{"compound": "Si at the coherent Σ3 (112)[1-10] twin STGB of W (bcc)", "system": "substituted for W, areal solute concentration 8.13 atoms/nm²", "method": "r2SCAN", "remark": "the solute changed the boundary's structure", "nearest-neighbour Si–W spacing (minimum) [Å]": 2.58, "shortest Si–Si interatomic distance [Å]": 2.74, "Q_Bader of solute Si [e]": -0.33, "change in grain boundary normal expansion with respect to the clean boundary [Å]": -0.26}